Simulation summary

Crystal	System	Method	Remark	In 1s binding energy shift in the initial-state approximation, relative to the In mean in the pristine film [eV]	Initial-state indium 1s core-electron binding energy minus that of the same atom without the defect [eV]
amorphous mixed oxide of indium, gallium and zinc in the atomic proportions 2:3:1	In atom (bonded to 5 O; to 6 O without the defect; 2.43 Å from the defect) at an O vacancy holding one H (charge +1; as H on metal; the missing O was bonded to 1 In, 1 Ga and 2 Zn; nearest metals Zn at 1.9 Å, Zn at 2.0 Å, Ga at 2.1 Å, In at 2.4 Å and In at 3.3 Å)	r²SCAN	not checked against measurements; a learned potential made the glass; without the cell's charged background, about 0.2 eV higher per unit of positive charge; with the core hole its sign may differ	0.42	-0.05
In-Ga-O in the amorphous phase (In:Ga at. ratio 3:1)	In atom (bonded to 6 O; 3.28 Å from the defect) at interstitial H (charge -1; as H on metal; nearest metals Ga at 1.7 Å, In at 2.3 Å, Ga at 2.9 Å, Ga at 3.2 Å and In at 3.3 Å)	r²SCAN	not checked against measurements; a learned potential made the glass; usually not the lowest form at this charge; without the cell's charged background, about 0.2 eV higher per unit of positive charge; with the core hole its sign may differ	0.08	0.20
In-Zn-O in the amorphous phase (In:Zn at. ratio 1:1)	In atom (bonded to 6 O; to 5 O without the defect; 2.84 Å from the defect) at interstitial H (charge +1; as a hydroxyl; nearest metals In at 2.6 Å, In at 2.7 Å, In at 2.8 Å, Zn at 3.0 Å and In at 3.1 Å)	r²SCAN	not checked against measurements; a learned potential made the glass; without the cell's charged background, about 0.2 eV higher per unit of positive charge; with the core hole its sign may differ	-0.08	-0.23
amorphous mixed oxide of indium, gallium and zinc in the atomic proportions 2:1:3	In atom (bonded to 5 O; 2.55 Å from the defect) at interstitial H (charge +1; as a hydroxyl; nearest metals In at 2.5 Å, In at 2.6 Å, Ga at 2.6 Å, Zn at 2.7 Å and In at 2.7 Å)	r²SCAN	not checked against measurements; a learned potential made the glass; without the cell's charged background, about 0.2 eV higher per unit of positive charge; with the core hole its sign may differ	0.33	0.21